Simulation summary

- bare W(110) slab, reaction HfCp(NMe2)3 → C11H22HfN3* + H* (by C-H scission; HfCp(NMe2)3 = (cyclopentadienyl)tris(dimethylamido)hafnium) at a full inhibitor layer of 1,2,4-triazole (bound by triazole → C2H3N3*; 2.7 per nm²), A = 1.48 nm², P = 10 Pa: transition-state theory on optB88-vdW//r2SCAN+rVV10 (remark: not checked against measurements; with estimated vibrations) Arrhenius activation energy of the reaction from the adsorbed state (250 °C) 0.76 eV, log10 of the rate constant of the reaction from the adsorbed state in s⁻¹ (250 °C) 0.9, log10 of the reaction probability per collision (250 °C) -6.1
- amorphous SiO₂ film surface with an areal OH density of 4.1/nm², reaction [C7H17NO2Si]H* + MoO2Cl2 → [C7H17NO2Si]MoO2Cl* + HCl at a full inhibitor layer of (3-aminopropyl)triethoxysilane (bound by APTES + H* → SiC7H18NO2* + C2H6O; 1.4 per nm²), less one molecule per cell,, A = 1.45 nm², P = 10 Pa: transition-state theory on optB88-vdW//r2SCAN+rVV10 (remark: not checked against measurements; one patch of a glass that a learned potential made; the slab has a lower form; with estimated vibrations) Arrhenius activation energy of the reaction from the adsorbed state (400 °C) 1.25 eV, log10 of the rate constant of the reaction from the adsorbed state in s⁻¹ (400 °C) 4.6, log10 of the reverse rate constant in s⁻¹ (400 °C) 11.7, Arrhenius activation energy of desorption of the gaseous product (400 °C) 0.30 eV, log10 of the rate constant of desorption of the gaseous product in s⁻¹ (400 °C) 12.7, log10 of the reaction probability per collision (400 °C) -4.7
- bare Ru(0001), reaction RuO4 → RuO3* + O* at a full inhibitor layer of HCOOH (bound by HCOOH → CHO2* + ½ H2; 7.6 per nm²), less one molecule per cell,, 1.57 nm² cell, gas at 10 Pa: transition-state theory on optB88-vdW//r2SCAN+rVV10 (remark: not checked against measurements; its electronic state is in doubt; the inhibitors move aside, over an unknown barrier; with estimated vibrations) Arrhenius activation energy of the reaction from the adsorbed state (250 °C) 1.11 eV, log10 of the rate constant of the reaction from the adsorbed state in s⁻¹ (250 °C) 2.5, log10 of the reverse rate constant in s⁻¹ (250 °C) 6.7, log10 of the forward rate per site in s⁻¹, ignoring the reverse reaction (250 °C) 2.5
- amorphous HfO2 with 6.7 OH per nm², reaction O-H* + Hf(MeCp)2Me(OMe) → O-Hf(MeCp)2(OMe)* + CH4 (Hf(MeCp)2Me(OMe) = methoxo(methyl)bis(methylcyclopentadienyl)hafnium) at a full inhibitor layer of (dimethylamino)trimethylsilane (bound by SiMe3(NMe2) + H* → SiC3H9* + C2H7N; 2.5 per nm²), less one molecule per cell,, 1.19 nm² cell, gas at 10 Pa: transition-state theory on HSE06-D3(BJ)//r2SCAN+rVV10 (remark: not checked against measurements; a spectator ligand has slipped on or left its metal; an unconfirmed saddle; one patch of a glass that a learned potential made; with estimated vibrations) Arrhenius activation energy of the reaction from the adsorbed state (250 °C) 1.53 eV, log10 of the rate constant of the reaction from the adsorbed state in s⁻¹ (250 °C) -4.2, log10 of the reverse rate constant in s⁻¹ (250 °C) -3.5, log10 of the reaction probability per collision (250 °C) -10.7
- bare Cu(111), reaction MoO2Cl2 → MoO2Cl* + Cl* at a full inhibitor layer of ethanol (bound by EtOH → C2H5O* + ½ H2; 4.7 per nm²), less one molecule per cell,, 1.48 nm² cell, gas at 10 Pa: transition-state theory on optB88-vdW//r2SCAN+rVV10 (remark: not checked against measurements; the inhibitors move aside, over an unknown barrier; with estimated vibrations) Arrhenius activation energy of the reaction from the adsorbed state (400 °C) 0.20 eV, log10 of the rate constant of the reaction from the adsorbed state in s⁻¹ (400 °C) 11.7, log10 of the reverse rate constant in s⁻¹ (400 °C) 11.5, log10 of the forward rate per site in s⁻¹, ignoring the reverse reaction (400 °C) 4.2
- bare TiN(100), reaction Ru(EtCp)2 → C14H17Ru* + H* (by C-H scission, on the surface's metal atoms; Ru(EtCp)2 = bis(ethylcyclopentadienyl)ruthenium) at a full inhibitor layer of trimethoxy(propyl)silane (bound by Si(nPr)(OMe)3 → SiC5H13O2* + CH3O*; 1.7 per nm²), less one molecule per cell,, 1.78 nm² cell, gas at 10 Pa: transition-state theory on rev-vdW-DF2//r2SCAN+rVV10 (remark: not checked against measurements; a higher saddle may lie on the way; from a constrained structure, not a true saddle; its electronic state is in doubt; other bonds change too; with estimated vibrations) Arrhenius activation energy of the reaction from the adsorbed state (250 °C) 1.04 eV, log10 of the rate constant of the reaction from the adsorbed state in s⁻¹ (250 °C) 3.5, log10 of the reaction probability per collision (250 °C) -7.9
- a-WO₃ with 4.1 OH/nm² (W native oxide model), reaction O-H* + Ru(dmbd)(CO)3 → O-Ru(CO)3(dmbd·H)* (Ru(dmbd)(CO)3 = tricarbonyl(2,3-dimethylbutadiene)ruthenium), A = 1.46 nm², P = 10 Pa: transition-state theory on r2SCAN+rVV10 (remark: this method missed its lab check on sticking probabilities; a lower path may exist; one patch of a glass that a learned potential made) Arrhenius activation energy of the reaction from the adsorbed state (250 °C) 0.64 eV, log10 of the prefactor of the reaction from the adsorbed state in s⁻¹ (250 °C) 12.8, log10 of the rate constant of the reaction from the adsorbed state in s⁻¹ (250 °C) 6.6, log10 of the reverse rate constant in s⁻¹ (250 °C) 6.4, log10 of the forward rate per site in s⁻¹, ignoring the reverse reaction (250 °C) -0.5
- bare Mo(110) slab, reaction MoCl5 → MoCl4* + Cl* at a full inhibitor layer of CF3COOH (bound by CF3COOH → C2OF3* + O* + ½ H2; 3.9 per nm²), less one molecule per cell,, A = 1.54 nm², P = 10 Pa: transition-state theory on r2SCAN+rVV10 (remark: not checked against measurements; from a constrained structure, not a true saddle; the inhibitors move aside, over an unknown barrier; with estimated vibrations) Arrhenius activation energy of the reaction from the adsorbed state (400 °C) 0.44 eV, log10 of the prefactor of the reaction from the adsorbed state in s⁻¹ (400 °C) 13.2, log10 of the rate constant of the reaction from the adsorbed state in s⁻¹ (400 °C) 9.9, log10 of the reverse rate constant in s⁻¹ (400 °C) 11.7, log10 of the forward rate per site in s⁻¹, ignoring the reverse reaction (400 °C) 4.1
- amorphous Si₃N₄ with 4.3×10¹⁴ cm⁻² NH₂ and 4.3×10¹⁴ cm⁻² NH, reaction N-H* + SiMe3(NHSiMe3) → N-SiMe3* + SiMe3(NH2) (SiMe3(NHSiMe3) = hexamethyldisilazane), A = 1.16 nm², P = 10 Pa: transition-state theory on r2SCAN+rVV10 (remark: this method missed its lab check on sticking probabilities; its edge-sharing tetrahedra may be unusually reactive; one patch of a glass that a learned potential made; the slab has a lower form) Arrhenius activation energy of the reaction from the adsorbed state (250 °C) 1.65 eV, log10 of the prefactor of the reaction from the adsorbed state in s⁻¹ (250 °C) 12.1, log10 of the rate constant of the reaction from the adsorbed state in s⁻¹ (250 °C) -3.8, log10 of the reverse rate constant in s⁻¹ (250 °C) -5.5, log10 of the reaction probability per collision (250 °C) -15.2
- wurtzite CoO(0001) with 5.7 bridging OH per nm² (a model of native cobalt oxide), reaction Ru(EtCp)2 → C14H17Ru* + H* (by C-H scission; Ru(EtCp)2 = bis(ethylcyclopentadienyl)ruthenium) at a full inhibitor layer of butanethiol (bound by BuSH + OH* → C4H9S* + H2O; 5.7 per nm²), less one molecule per cell,, A = 1.40 nm², P = 10 Pa: transition-state theory on HSE06-D3(BJ)//r2SCAN+rVV10 (remark: not checked against measurements; from a constrained structure, not a true saddle; with estimated vibrations) Arrhenius activation energy of the reaction from the adsorbed state (250 °C) 3.30 eV, log10 of the rate constant of the reaction from the adsorbed state in s⁻¹ (250 °C) -18.6, log10 of the reaction probability per collision (250 °C) -32.3
- amorphous Al2O3 with 7.2 OH per nm², reaction [C5H7O2]* + Ru(tmm)(CO)3 → [C5H7O2]Ru(tmm)(CO)2* + CO (Ru(tmm)(CO)3 = tricarbonyl(trimethylenemethane)ruthenium) at a full inhibitor layer of acetylacetone (enol) (bound by Hacac + OH* → C5H7O2* + H2O; 3.6 per nm²), 1.11 nm² cell, gas at 10 Pa: transition-state theory on HSE06-D3(BJ)//r2SCAN+rVV10 (remark: not checked against measurements; an unconfirmed saddle; one patch of a glass that a learned potential made; the slab has a lower form; with estimated vibrations) Arrhenius activation energy of the reaction from the adsorbed state (250 °C) 1.83 eV, log10 of the rate constant of the reaction from the adsorbed state in s⁻¹ (250 °C) -5.6, log10 of the reverse rate constant in s⁻¹ (250 °C) 9.1, log10 of the reaction probability per collision (250 °C) -18.7